| Formula | Space group | Functional | net magnetic moment μ [μB/atom] |
|---|---|---|---|
| CdRuF6 | #148 | DFT (r2SCAN) | 0.25 |
| Mn(OH)Cl | #62 | r2SCAN+U+rVV10 | 0.00 |
| LiY2CrO6 | #14 | r2SCAN+U | 0.10 |
| L21 Ru2FeSi | - | DFT (r2SCAN) | 1.02 |
| Y3MgCo | P-1 | DFT (r2SCAN) | 0.00 |
| NaPu2F8 | #2 | r2SCAN+U | 0.82 |
| MnNb4Te8 | #194 | r2SCAN+rVV10 | 0.00 |
| Rb2TcBr5Cl | #107 | r2SCAN+rVV10 | 0.00 |
| CuCoIrO6 | #159 | r2SCAN+U | 0.00 |
| LaNiO2(O2) | P-1 | r2SCAN+U | 0.00 |
| CaMnMo2O8 | I-4m2 | r2SCAN+U | 0.00 |
| Ni5Pt6Zn | Immm | DFT (r2SCAN) | 0.54 |
| Li3AmSb2 | #164 | DFT (r2SCAN) | 0.00 |
| La2ScSi2 | #127 | DFT (r2SCAN) | 0.09 |
| Li2Fe5(PO4)4 | #2 | r2SCAN+U | 0.00 |
| Sc3Ge2 | #127 | DFT (r2SCAN) | 0.00 |
| Ba2FeS3 | #62 | r2SCAN+rVV10 | 0.00 |
| TiW5Cr6 | #71 | DFT (r2SCAN) | 0.13 |
| Y5Mg4Au | #123 | DFT (r2SCAN) | 0.08 |
| Mg5Ni6Ga | #71 | DFT (r2SCAN) | 0.14 |
| LiSr3MoO6 | #15 | r2SCAN+U | 0.09 |
| Sr2LaAu | #99 | DFT (r2SCAN) | 0.00 |
| ScCrO2Cl2 | #25 | r2SCAN+U+rVV10 | 0.50 |
| CrRh4 | #87 | DFT (r2SCAN) | 0.35 |
| V2RuPd6 | #12 | DFT (r2SCAN) | 0.22 |
| PaPuCl5 | P21/m | r2SCAN+rVV10 | 1.14 |
| C10H20CuN2O6 | #14 | r2SCAN+rVV10 | 0.03 |
| Tl3PaPu2S6 | #12 | r2SCAN+rVV10 | 0.00 |
| Y3ZrCo8 | R3m | DFT (r2SCAN) | 0.62 |
| Sr2PtInO6 | #225 | DFT (r2SCAN) | 0.10 |
| Cs2IrBrCl5 | I4mm | r2SCAN+rVV10 | 0.00 |
| Tl2Sc2PaS6 | #12 | r2SCAN+rVV10 | 0.09 |